Computed values

crystal  symmetry  case  functional  remark  result
SrRuSi2  P21/m  (100) surface, 9.0 Å film  DFT-HSE06  doubtful  WF 2.40 eV
zircon-type LuVO$_{4}$  -  $\mathrm{W_{Lu}}$, with 25% tungsten  DFT-r2SCAN  -  cell length a 6.914 Å; cell length c 6.191 Å; ⟨d$_{NN}$⟩ (dopant site, 8-fold coordination) 2.115 Å; volumetric strain based on volume per atom -3.262 %
Cu2HgGeSe2Te2  Fmm2  (110) surface, 8.9 Å film  r2SCAN+SOC  -  electron affinity χ 4.83 eV
Mg$_{2}$Rh$_{3}$In  No. 123  $\mathrm{Al_{In}}$, substituted fraction x = 1/4  DFT-r2SCAN  -  density of states N(E) averaged over approximately E$_{F}$ ± 0.4 eV 0.415 states/eV per atom
Ta$_{4}$CuGa  No. 97  neutral $\mathrm{Ta_{Ga}}$, supercell of 24 atoms  DFT-r2SCAN  -  mean outward relaxation of the nearest neighbours around the defect 0.058 Å; maximum change in position of a host atom 0.071 Å
ZrInSn  No. 63  (001) face, 6.2 Å thick film  DFT (LDA)  -  density of states N(E) averaged over approximately E$_{F}$ ± 0.2 eV 0.744 states/eV per atom
Y2Cu2In  C2/m  -  PET-OMAD-S (machine-learned potential)  -  atomic volume 20.6 Å3/atom
Zr$_{2}$Sn  No. 129  -  SCAN+rVV10  -  density of states N(E) averaged over approximately E$_{F}$ ± 0.2 eV 0.735 states/eV per atom
Li9BiSb2  Immm  (001) surface, 20.8 Å film  DFT-r2SCAN  -  surface energy γ 0.57 J/m2
O3-NaCoO2  R-3m  (11-20) surface, 5.8 Å film  DFT-PBEsol  doubtful  surface energy γ 1.58 J/m2
Ta$_{2}$NbTe$_{4}$  No. 6  -  DFT-r2SCAN  -  density of states N(E) averaged over approximately E$_{F}$ ± 0.4 eV 0.388 states/eV per atom; enthalpy of mixing ΔH$_{mix}$ from the P63/m end members Nb$_{3}$Te$_{4}$ and Ta$_{3}$Te$_{4}$ -1.713 meV/atom
ordered In$_{0.2}$Al$_{0.8}$P  No. 82  (100) face, 17.5 Å thick film  DFT-HSE06  -  mean nearest-neighbor separation 2.384 Å; slab thickness d between the centres of the outermost atoms 16.69 Å; smallest interatomic separation 2.331 Å